{"formula": "Fe2P2N3Br3", "sg": "P1", "xc": "rVV10", "magnetic moment [Bohr magnetons per atom]": 0.00}